Simulation summary

formula	symmetry	case	functional	remark	work function [eV]	observed
(111) gold surface	Im-3m	5.6 Å film	DFT-PBE	-	5.2	Au (Fm-3m): work function = 5.3 eV (single crystal, (111) face)
LaAu3	-	film with its surfaces parallel to the (0001) planes, about 7 Å thick, with Ag for the outermost La	DFT-PBEsol	-	4.9	-
PbCdTe2	-	neutral tellurium-on-cadmium antisite in a sheet, 36-atom cell	PBE+D3(BJ)	doubtful	2.3	-
VSeTe	P-3m1	ultrathin sheet, 2 layers	DFT (LDA)	-	5.1	-
Hf2TiCN2	Imm2	(010) surface, 11.3 Å film	PBE+rVV10L	-	2.8	-
(11-20) ordered Hf0.5Ti0.5Si surface	R-3m	5.7 Å film	DFT-PBEsol	-	4.5	-
(001) zirconium monogermanide surface	Fm-3m	16.2 Å film	DFT-PBEsol	-	4.4	-
YTaC2	R-3m	(11-20) surface, 8.1 Å film	DFT (r2SCAN)	-	3.4	-
LaB6	Pm-3m	(111) surface, 7.2 Å film	PW91	-	4.4	work function = 2.9 eV (single crystal, (111) face, thermionic and retarding methods)
(001) LaCoAl4 surface	Pmma	20.8 Å film	DFT-PBEsol	-	3.2	-
TaWMo2	Cmm2	(010) surface, 6.8 Å film	DFT-PBE	-	4.7	-
CaZrSi2	-	film with its surfaces parallel to the (010) planes, about 8 Å thick (on the ordered crystal's own axes), with La for the outermost Ca	DFT (LDA)	-	3.6	-